N(CH<sub>3</sub>)<sub>2</sub>* on the N-terminated ε-TaN(10-11) surface was studied in rev-vdW-DF2, where its sum of net atomic Bader charges over the adsorbate equals -0.46 e, its adsorption-induced work function shift Δφ for a surface area of 1.12 nm² per adsorbate equals -0.34 eV and its largest harmonic frequency of the adsorbed species equals 3040 cm-1.